Calculated properties

| compound | symmetry | system | functional | QP band gap Eg (G0W0/HSE06, with SOC) [eV] | exchange splitting of the conduction band minimum from G0W0 on top of HSE06 including spin-orbit coupling [eV] | HSE06+G0W0+SOC energy of the lowest empty d level relative to the conduction band minimum [eV] |
|---|---|---|---|---|---|---|
| CaMn₂As₂ | P-3m1 | start: HSE06 | spin-polarised G₀W₀@HSE06 (with r2SCAN+U's spin-orbit coupling added) | 1.23 | 0.00 | 0.00 |